β-Ga2O3 (C2/m), Br on O's site, charge +2, spin 1/2, on the O site with 3 Ga at a mean 1.91 Å, about C1 symmetry, nucleus: Ga with 5 O at 1.90 to 2.05 Å and 1 Br at 2.64 Å, 4.91 Å from the atom with the most spin / r²SCAN on HSE06 geometries (remark: this charge is never the stable one; the isotropic part lacks core polarization; in a test radical the isotropic part was over 25% off the all-electron value) / Fermi contact term for ⁶⁹Ga -24.9 MHz / Ga-69 dipolar hyperfine constant A_dip (A∥ = A_iso + 2A_dip) 3.25 MHz
wurtzite GaN (P63mc), Al_Ga–Ca_Ga pair, charge +1, spin 1, about C1 symmetry, nucleus: Ga with 4 N at 1.93 to 1.96 Å, 1.96 Å from the atom with the most spin / HSE06 (remark: the isotropic part lacks core polarization) / Fermi contact term for ⁶⁹Ga -50.8 MHz / Ga-69 dipolar hyperfine constant A_dip (A∥ = A_iso + 2A_dip) 0.93 MHz
zinc blende GaAs (F-43m), As_Ga–V_Ga pair, charge -2, spin 1/2, about Cs symmetry, nucleus: Ga with 4 As at 2.45 to 2.46 Å, 10.23 Å from the atom with the most spin, mean of 2 alike / HSE06 (remark: the isotropic part lacks core polarization) / Fermi contact term for ⁶⁹Ga 49.4 MHz / Ga-69 dipolar hyperfine constant A_dip (A∥ = A_iso + 2A_dip) 1.32 MHz